DFT results

compound	symmetry	theory	bulk modulus [GPa]
SrCrF5	C2/c	r²SCAN+U	70
Zr₂CuC	Cmcm	r²SCAN	152